Computed values

Fe2Ir3 (R-3m) by PET-OMat-S (machine-learned potential) => stiffness matrix element C44 115.0 GPa, Poisson's ratio (Voigt–Reuss–Hill average) 0.147, aggregate compressional wave velocity VP 4.466 km/s, isotropic aggregate VS 2.873 km/s, θD from the mean sound velocity 393.4 K
CuNbSe3 (R-3) by OFR2 (remark: doubtful: it includes the strain energy of another functional's geometry) => heat of formation -0.54 eV atom⁻¹
KLaS2(11-20) surface (R-3m), 12.7-Å-thick slab by HSE06 => surface energy 0.68 J/m²
monoclinic Y2O3(001) surface (C2/m), 5.6-Å-thick slab by PBEsol => electron affinity (EA) 1.72 eV [observed: Y2O3 (Ia-3): electron affinity 1.84 eV]